Computed values

Q: What does PBEsol give for the Ru2Rh3Pt4(100) surface (C2/m, no. 12) (21.8 Å film)?
A: The surface formation energy is 3.12 J/m².

Q: What does PBEsol+D3(BJ) give for the Ba2PbF6(001) surface (Immm, no. 71) (12.8 Å film) (remark: doubtful: it includes the strain energy of another functional's geometry)?
A: The surface formation energy is 0.63 J/m².

Q: What does r²SCAN give for the (100) surface of TaMo3CN (Imm2) (8.5 Å film)?
A: The surface formation energy is 2.10 J/m².

Task: estimate the HSE06 result for the TiTa2NbMo4(11-20) surface (R-3m, no. 166) (11.3 Å film) (remark: doubtful: it includes the strain energy of another functional's geometry).
Answer: surface formation energy 2.74 J/m²

Task: estimate the PBEsol result for the Mg4MnPd5(110) surface (P4/mmm, no. 123) (8.5 Å film) (remark: not the ground state).
Answer: surface formation energy 1.39 J/m²

Q: What does HSE06 give for the Co2GaAl(110) surface (Fm-3m, no. 225) (4.0 Å film) (remark: doubtful: it includes the strain energy of another functional's geometry)?
A: The surface formation energy is 1.20 J/m².

Q: What does LDA give for the SrHN(110) surface (I4mm, no. 107) (10.6 Å film) (remark: doubtful: it includes the strain energy of another functional's geometry)?
A: The surface formation energy is 0.35 J/m².

Task: estimate the HSE06 result for the Ga2BN2P(100) surface (Imm2, no. 44) (8.0 Å film).
Answer: surface formation energy 1.22 J/m²

Q: What does r²SCAN give for the (111) surface of L12 PtNi3 (Pm-3m) (6.2 Å film)?
A: The surface formation energy is 1.85 J/m².

Q: What does PET-MAD-S 1.6+D3(BJ) (machine-learned potential) give for the (001) surface of LiScF4 (I41/a) (10.0 Å film)?
A: The surface formation energy is 0.72 J/m².

Task: estimate the SG4 result for the RuBiAs(010) surface (P21/c, no. 14) (9.7 Å film) (remark: doubtful: it includes the strain energy of another functional's geometry).
Answer: surface formation energy 1.05 J/m²

Q: What does MS-B86bl give for the SrRh2SiAs(100) surface (I4mm, no. 107) (6.2 Å film) (remark: doubtful: it includes the strain energy of another functional's geometry)?
A: The surface formation energy is 1.18 J/m².